DFT results

magnesium germanium nitride (space group P3m1, #156), under +4.5% shear between [1-100] and [0001] | PET-MAD-S 1.6+D3(BJ) (machine-learned potential) (remark: without LO-TO splitting) | highest optical phonon frequency at Γ: 857 cm⁻¹